At the PET-OMat-S (machine-learned potential) level, CaCuBi (P4/nmm) shows a volume of 24.9 Å³/atom.